DFT results

crystal  symmetry  theory  average volume per atom [Å^3/atom]
Hf6MoPt  I4/mmm  DFT-r2SCAN  20.1
VCo7  P-6m2  DFT-r2SCAN  10.8